First-principles data

At the PBE0@PBE level, a sheet of 1T-HfSe2 (space group P-3m1) (2 layers) shows an EA of 4.39 eV.